First-principles data

Calculations on HCOOH adsorbed on Si(110), with one H on each top Si atom (coverage 0.80 per nm², reacted: CH3O2 (with H from the surface, on Si)) with RPBE-D3//r2SCAN+rVV10 (remark: not checked against measurements; other products may be lower) yield a reactive adsorption energy from the gas (negative if exothermic) of -0.78 eV.
With vdW-DF2, we obtain for H2O2/TiN(100), clean surface (coverage 0.86 per nm², reacted: split into 2 × OH (on Ti), 1 O-O bond opened) (remark: the same calculation in r2SCAN+rVV10 missed its lab check; other products may be lower) a reactive adsorption energy from the gas (negative if exothermic) of -5.89 eV.
With r2SCAN+rVV10, we obtain for adsorbed H2S on a bare α-Al2O3 (1-102) surface (coverage 0.82 per nm², reacted: split into SH (on Al) and H (on O), 1 S-H bond opened) (remark: not checked against measurements; other products may be lower) a reactive adsorption energy from the gas (negative if exothermic) of -1.40 eV.
Calculations on MoF6 on beta-Si3N4 (0001) having 6.0 NH2/nm² plus 6.0 NH/nm² (coverage 0.67 per nm², reacted: split into MoNH2F5 (with NH2 from the surface, unbound) and F (on Si), 1 Mo-F bond opened) with r2SCAN+rVV10 (remark: not checked against measurements; other products may be lower) yield a reactive adsorption energy from the gas (negative if exothermic) of -1.50 eV.
With r2SCAN+rVV10, we obtain for adsorbed SiCl4 on bare Pt(111) (coverage 0.94 per nm², reacted: split into SiCl3 (on Pt) and Cl (on Pt), 1 Si-Cl bond opened) (remark: this method missed its lab check; other products may be lower) a reactive adsorption energy from the gas (negative if exothermic) of -1.83 eV.
With ωB97M-V//r2SCAN+rVV10, we obtain for HfBr4 adsorbed on hydroxylated monoclinic HfO2(-111), with 2.3 terminal OH and 2.3 bridging OH per nm² (coverage 0.76 per nm², reacted: split into HfBr3 (on Hf and O) and Br (on Hf), 1 Br-Hf bond opened) (remark: not checked against measurements; other products may be lower) a reactive adsorption energy from the gas (negative if exothermic) of -3.47 eV.
Calculations on H2S adsorbate on the W-terminated face of bare WC(0001) (coverage 1.14 per nm², reacted: split into S (on W) and 2 × H (on W), 2 S-H bonds opened) with r2SCAN+rVV10 (remark: this method missed its lab check; other products may be lower) yield a reactive adsorption energy from the gas (negative if exothermic) of -5.58 eV.
Calculations on HCl adsorbed on fluorinated wurtzite ZnO(0001), with 5.6 bridging F per nm² (coverage 0.92 per nm², reacted: split into Cl (on Zn) and H (on O), 1 Cl-H bond opened) with RPBE-D3//r2SCAN+rVV10 (remark: not checked against measurements; the slab has an unscreened polarization field) yield a reactive adsorption energy from the gas (negative if exothermic) of -1.12 eV.
Calculations on F2 adsorbed on α-cristobalite SiO2(101) with 4.9 Si-CH3 per nm² (coverage 0.61 per nm², reacted: split into CH3F (with CH3 from the surface, unbound) and F (on Si), 1 F-F bond opened) with r2SCAN+rVV10 (remark: not checked against measurements; other products may be lower) yield a reactive adsorption energy from the gas (negative if exothermic) of -6.41 eV.
Calculations on adsorbed F2 on bare Ti(0001) (coverage 0.84 per nm², reacted: split into 2 × F (on Ti), 1 F-F bond opened) with RPBE (remark: the same calculation in r2SCAN+rVV10 missed its lab check; the slab's magnetism is unchecked) yield a reactive adsorption energy from the gas (negative if exothermic) of -10.30 eV.
Calculations on AlEt3 adsorbed on amorphous InGaZnO4 with 6.9 OH per nm² (coverage 0.86 per nm², reacted: split into AlC4H10 (on O) and C2H5 (on Ga), 1 Al-C bond opened) with RPBE-D3//r2SCAN+rVV10 (remark: not checked against measurements; one small patch, and a learned potential made the glass; counts from the monomer, though the vapour can be largely dimers; the surface is metastable, as it has a lower form; other products may be lower) yield a reactive adsorption energy from the gas (negative if exothermic) of -2.12 eV.
Calculations on ZnMe2 adsorbed on bare W(110) (coverage 0.88 per nm², reacted: split into ZnCH3 (on W) and CH3 (on W), 1 Zn-C bond opened) with r2SCAN+rVV10 (remark: this method missed its lab check; other products may be lower) yield a reactive adsorption energy from the gas (negative if exothermic) of -2.76 eV.